## HfIr3B4 (P63/m), holes
HSE06+SOC results
maximum PF/τ at 300 K: 0.95 ×10¹⁰ W/(m K² s)
maximum PF/τ at 600 K: 0.52 ×10¹⁰ W/(m K² s)
maximum PF/τ at 900 K: 0.034 ×10¹⁰ W/(m K² s)

## β-gallium(III) oxide, holes
r2SCAN+SOC results
maximum PF/τ at 300 K: 25 ×10¹⁰ W/(m K² s)
maximum PF/τ at 600 K: 35 ×10¹⁰ W/(m K² s)
maximum PF/τ at 900 K: 37 ×10¹⁰ W/(m K² s)

## AgAlP2S6 (C2), holes
r2SCAN+SOC results
maximum PF/τ at 300 K: 15 ×10¹⁰ W/(m K² s)
maximum PF/τ at 600 K: 25 ×10¹⁰ W/(m K² s)
maximum PF/τ at 900 K: 28 ×10¹⁰ W/(m K² s)

## O11Sn4Sr4 (P1), holes
r2SCAN+SOC results
maximum PF/τ at 300 K: 6.8 ×10¹⁰ W/(m K² s)
maximum PF/τ at 600 K: 13 ×10¹⁰ W/(m K² s)
maximum PF/τ at 900 K: 19 ×10¹⁰ W/(m K² s)

## BiGaO5Sr (C2/c), electrons
r2SCAN+SOC results
maximum PF/τ at 300 K: 2.5 ×10¹⁰ W/(m K² s)
maximum PF/τ at 600 K: 6.7 ×10¹⁰ W/(m K² s)
maximum PF/τ at 900 K: 12 ×10¹⁰ W/(m K² s)

## half-Heusler IrNbSn, electrons
r2SCAN+SOC results
remark: The undoped crystal's own electrons and holes change the coefficient by 10 μV/K or more up to 10¹⁸ per cm³ at 900 K, and the second set's often at heavier doping and lower temperature too. Those values hang on the gap, and on giving electrons and holes the same relaxation time. HSE06 gives these bands a gap of 1.24 eV
maximum PF/τ at 300 K: 7.4 ×10¹⁰ W/(m K² s)
maximum PF/τ at 600 K: 20 ×10¹⁰ W/(m K² s)
maximum PF/τ at 900 K: 42 ×10¹⁰ W/(m K² s)

## Bi2SeS2 (Immm), electrons
HSE06+SOC results
peak relaxation-time-normalized power factor at 300 K with S at least 100 μV K⁻¹ in absolute value: 7.4 ×10¹⁰ W/(m K² s)

## YbB6 (Pm-3m), electrons
r2SCAN+SOC results
remark: The undoped crystal's own electrons and holes change the coefficient by 10 μV/K or more up to 10²¹ per cm³ at 300 K, up to 10²¹ at 600 K and up to 10²¹ at 900 K, and the second set's often at heavier doping and lower temperature too. Those values hang on the gap, and on giving electrons and holes the same relaxation time. r2SCAN usually makes a gap too narrow
maximum PF/τ at 300 K: 41 ×10¹⁰ W/(m K² s)
maximum PF/τ at 600 K: 74 ×10¹⁰ W/(m K² s)
maximum PF/τ at 900 K: 97 ×10¹⁰ W/(m K² s)

## AgHgPS4 (Pc), holes
HSE06+SOC results
maximum PF/τ at 300 K: 6.0 ×10¹⁰ W/(m K² s)
maximum PF/τ at 600 K: 13 ×10¹⁰ W/(m K² s)
maximum PF/τ at 900 K: 17 ×10¹⁰ W/(m K² s)

## Pt4Sb4Zr3 (I-42m), electrons
r2SCAN+SOC results
remark: The undoped crystal's own electrons and holes change the coefficient by 10 μV/K or more up to 10¹⁸ per cm³ at 900 K, and the second set's often at heavier doping and lower temperature too. Those values hang on the gap, and on giving electrons and holes the same relaxation time. HSE06 gives these bands a gap of 1.31 eV
maximum PF/τ at 300 K: 11 ×10¹⁰ W/(m K² s)
maximum PF/τ at 600 K: 35 ×10¹⁰ W/(m K² s)
maximum PF/τ at 900 K: 57 ×10¹⁰ W/(m K² s)

## ScTaIr2Sb2 (Pmn21), holes
HSE06+SOC results
maximum PF/τ at 300 K: 5.9 ×10¹⁰ W/(m K² s)
maximum PF/τ at 600 K: 12 ×10¹⁰ W/(m K² s)
maximum PF/τ at 900 K: 18 ×10¹⁰ W/(m K² s)

## AlSe2Tl (I4/mcm), electrons
HSE06+SOC results
peak relaxation-time-normalized power factor at 300 K with S at least 100 μV K⁻¹ in absolute value: 2.6 ×10¹⁰ W/(m K² s)
peak relaxation-time-normalized power factor at 600 K with S at least 100 μV K⁻¹ in absolute value: 8.5 ×10¹⁰ W/(m K² s)
peak relaxation-time-normalized power factor at 900 K with S at least 100 μV K⁻¹ in absolute value: 19 ×10¹⁰ W/(m K² s)